First-principles data

DFT-PBEsol gives PdCo2NiGe2 in P3m1 a minimum optical phonon frequency ω_min at the Γ point (imaginary modes negative) of 116.5 cm-1.
DFT-HSE06 predicts that V_{Cs}⁰ in Cs2Li2ThSe4 in C2/m (27-atom cell) has a calculated largest energy gap near the Fermi level of 2.848 eV and a calculated energy of the lowest unoccupied state relative to the highest occupied state of 0.000 eV.